DFT results

Within r²SCAN, InZrY2C (P4/mmm) is found to have a D(E) averaged from about 0.4 eV below to about 0.4 eV above EF of 0.414 states/eV per atom.
Pd substituting for Pt in Ru4Pt (P63/mmc) (25% Pd) was studied in v2-sregTM, where its D(E) averaged from about 0.4 eV below to about 0.4 eV above EF equals 0.962 states/eV per atom.
Within BEEF-vdW, Cu3PS4 (P-43m) is found to have a D(E) averaged from about 0.4 eV below to about 0.4 eV above EF of 0.199 states/eV per atom.
Within r2SCAN+rVV10, a cobalt-for-platinum substitution (Co_Pt) in Ag2PtSr5 (P-1) (substituted fraction x = 1/4) is found to have a D(E) averaged from about 0.4 eV below to about 0.4 eV above EF of 0.655 states/eV per atom.